{"compound": "surface-fluorinated monoclinic HfO₂(1̄11) (F areal density 18.3 nm⁻²)", "system": "one impact of a neutral 25 eV F atom, incident along the normal, on a line that passes 1.14 Å from F 1.0 Å above the top and 1.30 Å from Hf 0.5 Å below the top, slab at 0 K, depths below the host's highest atom, negative above it", "method": "r2SCAN molecular dynamics", "remark": "one trajectory, not a mean", "E_kin,slab(t = 0.6 fs) [eV]": 0.00, "E_kin,slab(t = 4.5 fs) [eV]": 0.00, "E_kin,slab(t = 8.5 fs) [eV]": 0.00, "E_kin,slab(t = 12.6 fs) [eV]": 0.45, "E_kin,slab(t = 17 fs) [eV]": 3.41, "E_kin,slab(t = 21.6 fs) [eV]": 4.22}
{"compound": "the reaction CNH* → CN* + H* on Si-terminated TiSi(210) (axes b < c < a)", "method": "harmonic transition-state theory on RPBE//rev-vdW-DF2", "200 °C forward rate constant, log10(k/s⁻¹)": 5.8, "300 °C forward rate constant, log10(k/s⁻¹)": 7.3, "400 °C forward rate constant, log10(k/s⁻¹)": 8.3, "log10 kb (s⁻¹ per site, unit coverages) at 300 °C": 6.5}
{"compound": "gaseous Ti(OtBu)3", "system": "name: tris(tert-butoxo)titanium", "method": "ωB97X-D3(BJ)", "E_ZPE [eV]": 10.307}
{"compound": "splitting of chemisorbed SiBr₃Cl into adsorbed SiBr₂Cl and a bromine adatom on Si-terminated C54-type TiSi₂(111)", "method": "optB88-vdW//rev-vdW-DF2", "remark": "not checked against measurements", "ΔE_rxn (species adsorbed separately) [eV]": -0.92}
{"compound": "trimethylsilylated α-cristobalite SiO₂(101) (2.4 OSiMe3/nm², 2.4 OH/nm²)", "system": "C atom (in C4F6; bonded to 2 F and C) of reacted hexafluorobutadiene (turned into C5H3F6 (with CH3 from the slab, on Si)), coverage 0.61 per nm²", "method": "r2SCAN ΔSCF on r2SCAN+rVV10 geometries", "remark": "not checked against measurements; one of several forms of this termination; other products may be lower", "BE(C 1s) − BE(C 1s, C bonded to 2 F and C in C₄F₆ gas) [eV]": -1.63, "initial-state C 1s CLS vs. C with 2 F and one C as nearest neighbors in C₄F₆ vapor [eV]": -0.90, "relaxation contribution to the C 1s chemical shift, referenced to carbon bonded to 2 F and one C in the free C₄F₆ molecule [eV]": -0.73}
{"compound": "S substituting for Ni at the coincidence interface of NiAl(110) with bcc Ta(110)", "system": "one solute atom per 0.70 nm², matched at 2:3 surface cells, rotated by 0°, Ta strained by 0.1% and 0.1%", "method": "DFT-PBEsol", "remark": "the same calculation in r2SCAN missed its lab check; an idealized interface, with no sites tried inside the Ta; the conductor would break within itself first", "effect of solute on work of separation, per solute atom, Rice-Wang (positive = cohesion-enhancing, negative = embrittling), NiAl-side fracture surface carrying the solute [eV]": -0.72}
{"compound": "CHCCH* on Si-terminated CoSi₂(111) precovered with 16.1 Si*/nm²", "system": "1.12 nm² cell", "method": "rev-vdW-DF2", "minimum adsorbate–surface C–Si distance [Å]": 1.89, "C-H bond length of the adsorbed species [Å]": 1.09, "longest C–C bond in the adsorbed species [Å]": 1.32}
{"compound": "reaction Mo((CH3)3CN)2Cl2* + SiH3* → Mo((CH3)3CN)2Cl* + SiH3Cl* on Mo(110)", "method": "harmonic transition-state theory on RPBE//rev-vdW-DF2", "remark": "only an estimate, as no saddle converged", "common logarithm of the rate constant of the forward reaction in s⁻¹ per site, at 200 °C and unit coverages": -1.5, "common logarithm of the rate constant of the forward reaction in s⁻¹ per site, at 300 °C and unit coverages": 0.8, "common logarithm of the rate constant of the forward reaction in s⁻¹ per site, at 400 °C and unit coverages": 2.5, "log10 kb (s⁻¹ per site, unit coverages) at 300 °C": 5.9}
{"compound": "the gas-phase silylation Al(CH3)2Cl + SiH4 → Al(SiH3)(CH3)2 + HCl", "method": "transition-state theory with Eckart tunneling on ωB97M-V//ωB97X-D3(BJ)", "remark": "not checked against measurements", "log10 k at 100 °C (high-pressure limit, k in cm³ molecule⁻¹ s⁻¹)": -37.8, "log10 k at 200 °C (high-pressure limit, k in cm³ molecule⁻¹ s⁻¹)": -32.4, "log10 k at 300 °C (high-pressure limit, k in cm³ molecule⁻¹ s⁻¹)": -28.9, "log10 k at 400 °C (high-pressure limit, k in cm³ molecule⁻¹ s⁻¹)": -26.4}
{"compound": "GaN (wurtzite), Sr content 25% and Ge content 25% of cation sites", "system": "stress-free, one quasi-random Ga24Sr12Ge12N48 cell", "method": "r2SCAN+rVV10", "remark": "this method missed its lab check; the gap is narrow, which makes responses unsure", "ordinary component of the high-frequency dielectric tensor, E ⊥ c": 6.01, "electronic dielectric constant along [0001]": 6.03}
{"compound": "aqueous cleavage of the Ge-H bond of GeH(GeH3)2-H (a cluster model of germanium) by HF2⁻ with NH4⁺", "system": "3 further explicit waters, etchant at 1 mol/L, its parts already together, direct path with no adduct", "method": "r2SCAN-D4/SMD//B3LYP-D4", "remark": "this method missed its lab check; the change with temperature is unreliable; ωB97M-V's barriers for Ge and SiGe are far above those from measured etch rates", "common logarithm of the transition-state theory (TST) rate per bond per second with 1 molar pre-associated etchant at 80 °C": -6.3}
{"compound": "rutile cell of 8 TiO₂ formula units in which germanium replaces 7 of the titanium atoms", "system": "one quasi-random cell, stress-free, space group Immm, the ideal rutile cell's axes a ≤ b", "method": "DFT (LDA)", "remark": "the same calculation in r2SCAN+rVV10 missed its lab check; undoped rutile TiO2 comes out much too soft", "soft TO mode frequency for E ∥ a [cm-1]": 98, "soft phonon frequency for polarization along b [cm-1]": 98, "ω_soft (E ∥ c) [cm-1]": 464, "soft-mode fraction of the ionic dielectric constant along a": 0.18, "Δε_soft/ε_ion along b": 0.18, "fraction of the c-axis ionic permittivity due to the soft mode": 0.94}
{"compound": "Ru(0001), with a quarter layer of O in hcp hollows (2×2)", "system": "surface O atom (bonded to 3 Ru, and to Mo of the adsorbate; level with the adsorbate-free surface's top heavy atom) beside intact adsorbed MoOCl4, coverage 0.99 per nm²", "method": "r2SCAN ΔSCF on r2SCAN+rVV10 geometries", "remark": "its lab check passed, but had no case like this; at best metastable, as a reacted form is lower", "O 1s core-level binding energy (CLBE, Fermi-level reference, aligned to one measured peak) [eV]": 530.88}
{"compound": "amorphous In-Ga oxide (In:Ga = 3:1)", "system": "O atom (bonded to 3 In; 3.06 Å from the defect) at interstitial H (charge -1; as a hydroxyl; nearest metals In at 2.6 Å, In at 2.6 Å, In at 3.2 Å, Ga at 3.2 Å and In at 3.3 Å)", "method": "HSE06 on r2SCAN geometries", "remark": "such values missed their lab check; a learned potential made the glass; it may ionize in a larger cell; metals trap two of the electrons, and in HSE06 such forms are almost never as stable as charge +1", "¹⁷O NMR quadrupolar coupling parameter C_Q [MHz]": 4.49}
{"compound": "cluster of 4 Al atoms on the bare MgO(100) surface", "system": "unreacted with the surface", "method": "DFT-PBEsol", "remark": "the same calculation in r2SCAN+rVV10 missed its lab check", "energy of the heaped or upright form less the flat-lying form [eV]": 0.72}
{"compound": "the Σ51 (551)[1-10] symmetric tilt grain boundary in rock-salt TiN", "method": "LDA + Landauer transport", "remark": "the same calculation in r2SCAN missed its lab check on pure metals' clean boundaries; its magnetic state is unsure", "spin-up resistance-area product [fΩ m²]": 1.07, "AR_↓ [fΩ m²]": 1.07}